First-principles data

1. VCr₄Al in P4/mmm, No. 123: SevenNet-l3i5 (machine-learned potential) G_VRH 46.25 GPa, Young's modulus (Voigt–Reuss–Hill average) 128.2 GPa, C11 232.8 GPa, C12 152.9 GPa, C13 158.1 GPa, C33 288.2 GPa
2. Sc₂Co₃Ga in P6₃/mmc, No. 194: PET-OMat-S (machine-learned potential) (remark: doubtful: it relaxed to a cell whose proportions differ from the given one's by over 8%) G_VRH 42.27 GPa, Young's modulus (Voigt–Reuss–Hill average) 114.0 GPa, C11 203.1 GPa, C12 91.86 GPa, C13 90.53 GPa, C33 179.1 GPa
3. Cd3Zn3Te4Se2 in Cm: PET-OMat-S (machine-learned potential) G_VRH 17.54 GPa, Young's modulus (Voigt–Reuss–Hill average) 45.96 GPa, max. Γ phonon freq. (computed cell) 189.8 cm-1, Voigt-Reuss-Hill Poisson ratio ν_VRH 0.310, polycrystalline longitudinal sound velocity 3.432 km s⁻¹, shear sound speed (polycrystalline) 1.800 km s⁻¹
4. B₅As₃Sb₂ in C2, No. 5: PET-MAD-S 1.6 (machine-learned potential) G_VRH 104.0 GPa, Young's modulus (Voigt–Reuss–Hill average) 242.3 GPa, Voigt-Reuss-Hill Poisson ratio ν_VRH 0.165, Vickers hardness HV from an empirical formula 15.71 GPa, polycrystalline longitudinal sound velocity 6.768 km s⁻¹, shear sound speed (polycrystalline) 4.288 km s⁻¹
5. HfTi₅N₅ in C2/m, No. 12: SevenNet-l3i5 (machine-learned potential) G_VRH 120.4 GPa, Young's modulus (Voigt–Reuss–Hill average) 308.8 GPa, Voigt-Reuss-Hill Poisson ratio ν_VRH 0.282
6. CaPtGe in P2₁3, No. 198: PET-OMat-S (machine-learned potential) G_VRH 10.12 GPa, Young's modulus (Voigt–Reuss–Hill average) 28.93 GPa, C11 73.41 GPa, C12 65.64 GPa, C44 18.78 GPa, Voigt-Reuss-Hill Poisson ratio ν_VRH 0.429
7. Li2TlAsS4 in I-42m: SevenNet-0 (machine-learned potential) (remark: doubtful: it relaxed to a cell whose proportions differ from the given one's by over 8%) G_VRH 7.85 GPa, Young's modulus (Voigt–Reuss–Hill average) 21.08 GPa, C11 42.62 GPa, C12 20.66 GPa, C13 18.52 GPa, C33 20.01 GPa
8. Be₃ZnTe₃S in R3m, No. 160: r2SCAN meta-GGA G_VRH 40.73 GPa, Young's modulus (Voigt–Reuss–Hill average) 100.8 GPa, mixing enthalpy with respect to P4̄3m Be₃ZnTe₄ and P4̄3m Be₃ZnS₄ 64.16 meV atom⁻¹, Voigt-Reuss-Hill Poisson ratio ν_VRH 0.237, polycrystalline longitudinal sound velocity 4.943 km s⁻¹, shear sound speed (polycrystalline) 2.900 km s⁻¹
9. CuPd₄O₈ in R3m, No. 160: MACE-MPA-0 (machine-learned potential) G_VRH 9.11 GPa, Young's modulus (Voigt–Reuss–Hill average) 26.57 GPa, max. Γ phonon freq. (computed cell) 511.4 cm-1, mixing enthalpy with respect to F4̄3m Cu₅O₈ and F4̄3m Pd₅O₈ -1.192 meV atom⁻¹, Voigt-Reuss-Hill Poisson ratio ν_VRH 0.458, polycrystalline longitudinal sound velocity 4.393 km s⁻¹
10. Cd₈O₂Se₅S in P1, No. 1: SevenNet-l3i5+D3(BJ) (machine-learned potential) G_VRH 11.89 GPa, Young's modulus (Voigt–Reuss–Hill average) 33.46 GPa, max. Γ phonon freq. (computed cell) 373.4 cm-1, mixing enthalpy with respect to Pmn21 Cd₄OS₃ and Pmn21 Cd₄OSe₃ 0.073 meV atom⁻¹, Voigt-Reuss-Hill Poisson ratio ν_VRH 0.407, polycrystalline longitudinal sound velocity 3.640 km s⁻¹
11. Ba2RuO2Se2 in C2/m: MACE-MPA-0 (machine-learned potential) G_VRH 21.78 GPa, Young's modulus (Voigt–Reuss–Hill average) 56.51 GPa, Voigt-Reuss-Hill Poisson ratio ν_VRH 0.297
12. Nb₄Ru₄CN₃ in I4mm, No. 107: PET-OMat-S (machine-learned potential) G_VRH 139.6 GPa, Young's modulus (Voigt–Reuss–Hill average) 358.6 GPa, max. Γ phonon freq. (computed cell) 627.7 cm-1, mixing enthalpy with respect to P4/nmm NbRuN and P4/nmm NbRuC 7.496 meV atom⁻¹, Voigt-Reuss-Hill Poisson ratio ν_VRH 0.284, polycrystalline longitudinal sound velocity 7.045 km s⁻¹
13. SrAg₂Zn in R3̄m, No. 166: PET-OMat-S (machine-learned potential) G_VRH 17.29 GPa, Young's modulus (Voigt–Reuss–Hill average) 45.41 GPa, C11 83.42 GPa, C12 40.32 GPa, C13 19.45 GPa, C33 54.74 GPa
14. Nb₈Sn in I4/mmm, No. 139: PET-OMat-S (machine-learned potential) G_VRH 30.22 GPa, Young's modulus (Voigt–Reuss–Hill average) 85.16 GPa, C11 199.9 GPa, C12 142.2 GPa, C13 125.5 GPa, C33 216.3 GPa
15. CoPt₂Pd in P4/mmm, No. 123: MACE-MPA-0 (machine-learned potential) G_VRH 83.57 GPa, Young's modulus (Voigt–Reuss–Hill average) 223.2 GPa, C11 372.6 GPa, C12 125.5 GPa, C13 186.0 GPa, C33 298.9 GPa
16. CaMg₄NbO₆ in C2/m, No. 12: SevenNet-0 (machine-learned potential) G_VRH 54.74 GPa, Young's modulus (Voigt–Reuss–Hill average) 146.0 GPa, max. Γ phonon freq. (computed cell) 522.0 cm-1, mixing enthalpy with respect to C2/m Mg₅NbO₆ and C2/m Ca₅NbO₆ 18.04 meV atom⁻¹, Voigt-Reuss-Hill Poisson ratio ν_VRH 0.334, polycrystalline longitudinal sound velocity 7.265 km s⁻¹